DFT results

Q: What does PET-OMAD-S (machine-learned potential) give for TaNb3P3N (Cm)?
A: The E_form is -1.01 eV atom⁻¹.